Crystal	Case	Functional	Remark	Log10 of the rate constant of crossing the barrier in s⁻¹ (from the adsorbed state, 100 °C)	Log10 of the rate constant of crossing the barrier in s⁻¹ (from the adsorbed state, 200 °C)	Log10 of the rate constant of crossing the barrier in s⁻¹ (from the adsorbed state, 300 °C)	Log10 of the rate constant of crossing the barrier in s⁻¹ (from the adsorbed state, 400 °C)
α-cristobalite SiO2(101) with 4.9 single silanols per nm²	reaction O-GaEt2* + N2H4 → O-GaEt(NHNH2)* + C2H6 (co-reactant's ligand exchange; following O-H* + GaEt3 → O-GaEt2* + C2H6; the grafted Ga is bonded to one O and one OH of the surface), 1.63 nm² cell	transition-state theory on rev-vdW-DF2//r2SCAN+rVV10	r2SCAN+rVV10 missed its lab check on barriers	-1.0	1.9	3.8	5.2